Simulation summary

LAK on r²SCAN geometries run on reduced-density amorphous InGaZnO₄ (ρ = 5.53 g cm⁻³), O atom (neighbours Zn at 1.87 Å (which has 3 O), Ga at 1.88 Å (4 O), In at 2.01 Å (5 O); 4.05 Å from the defect) at an O vacancy holding one H (charge 0; as H on metal; the missing O was bonded to 2 In, 1 Ga and 1 Zn; nearest metals Ga at 1.8 Å, In at 2.0 Å, In at 2.5 Å, Zn at 2.6 Å and In at 3.2 Å) (remark: not checked against measurements; a learned potential made the glass; this form is never the stable one in HSE06) finished: ¹⁷O Fermi contact term = -44.7 MHz, principal ¹⁷O HFCC (smallest in magnitude) = -31.9 MHz, principal ¹⁷O HFCC (middle in magnitude) = -32.5 MHz, largest-magnitude principal value of the ¹⁷O hyperfine tensor = -69.8 MHz